Simulation summary

When the aqueous oxidation of the Si-H bond of Si(SiH3)3-H (a cluster model of silicon) by HO2⁻ (1 further explicit water, etchant at 1 mol/L, multistep oxidation) is calculated with ωB97M-V/SMD//B3LYP-D4 (remark: this method missed its lab check; with so few waters the separated reactants lie too high, so the etchant seems too reactive), the Gibbs energy of the reactant complex relative to the separated reactants (25 °C) is 27.7 kJ/mol, the Gibbs energy of the intermediate relative to the separated reactants (adduct, 25 °C) is 11.6 kJ/mol and the Gibbs energy of the product complex relative to the separated reactants (25 °C) is -406.9 kJ/mol.

We ran HSE on a C vacancy near the interface of SiO2 on the polar faces of 4H-SiC (model 3) (C-terminated (000-1) 4H-SiC/SiO2 interface 2, site 0.7 Å from it on the 4H-SiC side, bonded to 4 Si) (remark: one site in one model; the defect moves or rebonds away from this site; includes a wider rearrangement of the stack; not converged with the cell's size; this method missed its lab check; includes rebonding) and found that its mass-weighted displacement ΔQ between the charge states (+2/0) is 10.4 amu^½ Å.

We ran ωB97X-D3(BJ) on the reactant complex of the gas-phase ligand exchange Ti(N(CH3)2)3Cp + AlH3 → TiH(N(CH3)2)3 + AlH2Cp (2S+1 = 1) and found that its Al-C distance (bond that the reaction forms) is 3.73 Å and its Al-C Mayer bond order (bond that the reaction forms) is 0.00.

When a single Ni adatom on Ru(0001) under 3% of biaxial compression is calculated with RPBE (remark: not checked against measurements), the hopping diffusion barrier in the easiest direction is 0.179 eV.